Computed values

Calculations on ordered MoSe₁.₅Te₀.₅ (P6̄m2, hexagonal) with LDA yield a reciprocal of the direction-averaged inverse hole effective mass of 0.909 mₑ.

Calculations on ordered Ga₀.₅Al₀.₅BAs₂ (Amm2, orthorhombic) with OFR2 yield a reciprocal of the direction-averaged inverse hole effective mass of 0.191 mₑ.

With AM05, we obtain for AlMg₂NaS₄ (I4̄2m, tetragonal) (remark: doubtful) a reciprocal of the direction-averaged inverse hole effective mass of 1.873 mₑ.

Calculations on SrCaSn (F-43m) with PBEsol (remark: doubtful) yield a reciprocal of the direction-averaged inverse hole effective mass of 0.463 mₑ.